Computed values

PBE0 run on baddeleyite-type hafnium(IV) oxide, defect pair of a Lu atom occupying a Hf lattice site and a F interstitial defect (Lu_Hf–F_i) (remark: Lu_Hf–F_i(0) can rearrange into a lower defect; the host may rearrange around Lu_Hf–F_i(0); the host may rearrange around Lu_Hf–F_i(-1); Lu_Hf–F_i can rearrange into a lower defect) finished: transition level above valence band (0/-1) = 1.22 eV
r2SCAN with HSE06 band edges run on spinel trigermanium tetranitride, Sb atom occupying a Ge lattice site (Sb_Ge), Wyckoff position 16d at (0.5, 0.5, 0.5) finished: transition level above valence band (+1/0) = 3.41 eV, transition level below conduction band (+1/0) = 0.03 eV